Simulation summary

DFT-PBEsol gives Cd₅S₄Se (I4̄) (remark: doubtful) a relative permittivity εr (electronic contribution, averaged over directions) of 6.743, a directionally averaged lattice thermal conductivity κL at 300 K of 9.854 W/(m K), a lattice thermal conductivity κ⊥ (normal to c) at 300 K of 10.32 W/(m K), a c-axis phonon thermal conductivity κph at T = 300 K of 8.913 W/(m K), a direction-averaged lattice contribution to the thermal conductivity at 300 K with every element isotopically pure of 10.12 W/(m K) and a mean long-wavelength refractive index of 2.597.
DFT-PBEsol predicts that Fr₂RbBiH₅F (I4mm) has a relative permittivity εr (electronic contribution, averaged over directions) of 3.973, a mean long-wavelength refractive index of 1.993 and an extraordinary minus ordinary refractive index of -0.171.